As substituting for Si at the Σ5 (210)[001] symmetric tilt grain boundary in diamond-cubic Si (substituting on the most open Si site, charge 0, one solute atom per 0.99 nm²) was studied in r2SCAN (remark: not checked against measurements; a carrier is delocalized, so it depends on the cell's size), where its energy of the segregated solute minus that of the solute on a substitutional site in bulk Si equals 0.03 eV.